First-principles data

PBEsol gives a single Ta adatom on Ir(110) a shortest adatom–Ir bond length at the saddle point of the hop with the lowest activation energy of 2.40 Å, an adatom z coordinate at the saddle point of the easiest hop, with the clean surface's topmost atom at z = 0 of 1.15 Å, a Bader charge at the saddle point of the lowest-barrier hop of 1.20 e and a Hirshfeld spin moment (absolute value) of the diffusing adatom at the top of the lowest hopping barrier of 0.00 μ_B.